Simulation summary

| Crystal | Symmetry | Theory | Bandgap difference (lowest direct − fundamental, DD-r2SCANH) [eV] |
|---|---|---|---|
| tetragonal CuCd2GaSe4 | I-42m | DD-r2SCANH with spin-orbit coupling | 0.00 |
| orthorhombic Ca3AlAs3 | Pnma | DD-r2SCANH with spin-orbit coupling | 0.00 |
| monoclinic AgBi5Nb4O18 | Cm | DD-r2SCANH with spin-orbit coupling | 0.20 |
| orthorhombic Ba3SiS5 | Pnma | DD-r2SCANH with spin-orbit coupling | 0.00 |
| monoclinic K3AlTe3 | P2_1/c | DD-r2SCANH with spin-orbit coupling | 0.10 |
| orthorhombic Ca2NbO4Cl | Pbcm | DD-r2SCANH with spin-orbit coupling | 0.00 |
| Mg4HgS5 | R3m | DD-r2SCANH with spin-orbit coupling | 0.00 |
| tetragonal Mg2CdZnS4 | I-42m | DD-r2SCANH with spin-orbit coupling | 0.00 |
| rhombohedral Pb4Hf3TeO13 | R3m | DD-r2SCANH with spin-orbit coupling | 0.64 |
| monoclinic AgBiW2O8 | C2/m | DD-r2SCANH with spin-orbit coupling | 0.13 |
| příbramite (CuSbSe2) | - | DD-r2SCANH with spin-orbit coupling | 0.04 |
| orthorhombic In2TeS4 | Pnna | DD-r2SCANH with spin-orbit coupling | 0.00 |
| orthorhombic RbLiCl2 | Cmcm | DD-r2SCANH with spin-orbit coupling | 0.00 |
| Ga4GeAs2Se | I-42m | DD-r2SCANH with spin-orbit coupling | 0.00 |
| orthorhombic SrSc2O4 | Cmcm | DD-r2SCANH with spin-orbit coupling | 0.11 |
| orthorhombic ScInN2 | Pna2_1 | DD-r2SCANH with spin-orbit coupling | 0.28 |
| CaAu2O4 | I41/a | DD-r2SCANH with spin-orbit coupling | 0.00 |
| cubic GeAs4Se8 | F-43m | DD-r2SCANH with spin-orbit coupling | 0.56 |
| tetragonal AgAlSnS4 | I-4 | DD-r2SCANH with spin-orbit coupling | 0.12 |
| orthorhombic K2MgTe2 | Ibam | DD-r2SCANH with spin-orbit coupling | 0.00 |
| tetragonal MgAl2GeN4 | I-42m | DD-r2SCANH with spin-orbit coupling | 0.00 |
| orthorhombic Sr2OCl2 | Ibam | DD-r2SCANH with spin-orbit coupling | 0.04 |
| rhombohedral La3ScO6 | R-3 | DD-r2SCANH with spin-orbit coupling | 0.01 |
| Ba2ThO4 | Pbam | DD-r2SCANH with spin-orbit coupling | 0.20 |
| orthorhombic CdBeSe2 | Pna2_1 | DD-r2SCANH with spin-orbit coupling | 0.00 |
| tetragonal In2AsP | P-4m2 | DD-r2SCANH with spin-orbit coupling | 0.00 |
| trigonal TlAs3O8 | P-3 | DD-r2SCANH with spin-orbit coupling | 1.07 |
| orthorhombic Cd3ZnO4 | Pmn2_1 | DD-r2SCANH with spin-orbit coupling | 0.00 |
| hexagonal SrIn2P2 | P6_3/mmc | DD-r2SCANH with spin-orbit coupling | 0.00 |
| rhombohedral CaGe(BO3)2 | R-3 | DD-r2SCANH with spin-orbit coupling | 0.20 |
| ilmenite MgTiO3 | - | DD-r2SCANH | 0.02 |
| orthorhombic NaGaSiO4 | Pna2_1 | DD-r2SCANH with spin-orbit coupling | 0.05 |